First-principles data

Within rev-vdW-DF2, AlI2* + CuI* → AlI3* + Cu* on θ-CuAl2(001) (Al termination) (remark: the saddle is only one stage's, and another may be higher; DFT didn't follow the whole path) is found to have a Cu–I distance in the transition state, breaking bond of 3.63 angstrom, a length of the forming Al-I bond in the transition state of 2.58 angstrom, an imaginary frequency of the transition state (magnitude, rigid slab) of 18 cm⁻¹, a Bader charge on the adsorbate in the transition state (net) of -1.87 e and a change in forward activation energy on including zero-point energy of -0.01 eV.